Calculated properties

α-cristobalite SiO$_2$(101) surface with 4.9 single silanol groups per nm², N atom (in C4H11N2, which has no bond to the surface; bonded to H and 2 C; donating an H bond to O; N-C 1.32 to 1.46 Å) of reacted N,N'-dimethylacetamidine (turned into C4H11N2 (with H from the slab, with no bond to the surface)), θ = 0.61 nm⁻²
functional: r²SCAN ΔSCF on r²SCAN+rVV10 geometries
remark: not checked against measurements; other products may be lower
core-level N 1s binding-energy shift (relative to N bonded to H and 2 C in gaseous HMe-amd): 0.66 eV
initial-state part of the N 1s shift (relative to N bonded to H and 2 C in gaseous HMe-amd): 1.62 eV
final-state (screening) part of the N 1s shift (relative to N bonded to H and 2 C in gaseous HMe-amd): -0.96 eV